crystal & space group & case & method & remark & result \\
\hline
O-adsorbed Ta(110) (θ = 13.0 O/nm², initially adsorbate-free surface) & - & 0.92 nm² surface cell & rev-vdW-DF2//r2SCAN+rVV10 & r2SCAN+rVV10 missed its lab check on level shifts & work function 5.09 eV; change in work function from the unmodified surface 0.16 eV \\
Os2Al3 & I4/mmm & free-standing 0.63 nm diameter [100] nanowire, 7 atoms per repeat, as Al4Os3 & RPBE on rescaled r2SCAN geometries & this method missed its lab check on elements' work functions & work function 3.98 eV \\
Re adatom on a free-standing 1T-TiS$_2$ monolayer with a nearest-neighbour S divacancy across the layer, one vacancy in the top and one in the bottom face & - & initial adsorption site, periodic layer of 46 atoms per supercell & r2SCAN+rVV10 & - & work function (on the atom's side) 5.45 eV \\
IrAl$_3$ & P6$_3$/mmc, #194 & isolated [0001] nanowire with a diameter of 0.98 nm, made, Al$_{28}$Ir$_{10}$ per period, 38 atoms in total & RPBE on rescaled r2SCAN geometries & this method missed its lab check on elements' work functions; partly reconstructed from the ideal cut; run without spin, though it may be magnetic & work function 4.28 eV \\
CO adlayer on Al-terminated Ni$_2$Al$_3$(10$\bar{1}$1) & - & surface cell area 1.21 nm² & rev-vdW-DF2 & a forced packing, past saturation & work function (13.2 per nm²) 5.29 eV; mean Bader charge per adsorbate (13.2 per nm²) -0.72 e \\
OsSi & Pm$\bar{3}$m, #221 & freestanding 3.95-nm-thick (110)-oriented thin film, thickness of 19 atomic planes & r²SCAN & this method missed its lab check on elements' work functions & work function 5.11 eV \\
CH$_3$C adlayer on Al-terminated NiAl(100) & - & surface cell area 1.0 nm² & rev-vdW-DF2 & - & work function (1.0 per nm²) 4.07 eV; mean Bader charge per adsorbate (1.0 per nm²) -2.09 e; work function (2.0 per nm²) 3.93 eV; mean Bader charge per adsorbate (2.0 per nm²) -2.12 e; work function (3.0 per nm²) 3.81 eV; mean Bader charge per adsorbate (3.0 per nm²) -2.12 e \\
F-adsorbed Rh(100) (θ = 3.5 F/nm², initially adsorbate-free surface) & - & 1.15 nm² surface cell & rev-vdW-DF2//r2SCAN+rVV10 & r2SCAN+rVV10 missed its lab check on level shifts & work function 6.00 eV; change in work function from the unmodified surface 0.62 eV \\
TaC & Fm$\bar{3}$m, #225 & freestanding 2.97-nm-thick (111)-oriented thin film, 23-atomic-layer slab with two Ta-terminated surfaces & RPBE on rescaled r2SCAN geometries & this method missed its lab check on elements' work functions & work function 4.61 eV \\
ZrAl$_3$ & I4/mmm, #139 & freestanding 0.83-nm-thick (101)-oriented thin film, D023, 17 atomic planes, Al on top and bottom, termination cut 0.49 Å over the next Al layer & PBEsol on rescaled r2SCAN geometries & this method missed its lab check on elements' work functions & work function 4.62 eV \\
CH$_3$C adsorbed on Ir(100) & - & surface cell area 1.19 nm² & rev-vdW-DF2 & at best metastable in rev-vdW-DF2; a forced packing, past saturation & work function (11.8 per nm²) 2.86 eV; mean Bader charge per adsorbate (11.8 per nm²) -0.30 e \\
AlRh & Pm$\bar{3}$m, #221 & freestanding 5.05-nm-thick (110)-oriented thin film, thickness of 24 atomic planes & r²SCAN & this method missed its lab check on elements' work functions & work function 4.94 eV \\
initially bare ZrN(100) after substitution of 7.2 N/nm² by O & - & 0.84 nm² surface cell & rev-vdW-DF2//r2SCAN+rVV10 & - & work function 3.05 eV; change in work function from the unmodified surface 0.33 eV \\
IrSi & Pnma & free-standing 3.14 nm thick (001) film, 40 atomic layers, both faces Si-terminated and cut 0.89 Å above the next Ir layer & RPBE on rescaled r2SCAN geometries & this method missed its lab check on elements' work functions & work function 4.70 eV \\
N-adsorbed Mo(211) (θ = 6.2 N/nm², initially adsorbate-free surface) & - & 0.97 nm² surface cell & RPBE//r2SCAN+rVV10 & r2SCAN+rVV10 missed its lab check on level shifts; r2SCAN+rVV10's magnetism here may be an artefact & work function 4.34 eV; change in work function from the unmodified surface 0.40 eV \\
N-adsorbed Al(100) (θ = 3.1 N/nm², initially adsorbate-free surface) & - & 1.27 nm² surface cell & r2SCAN+rVV10 & a rebuilt layer, which a real surface needn't reach; this method missed its lab check on level shifts & work function 4.28 eV; change in work function from the unmodified surface -0.14 eV \\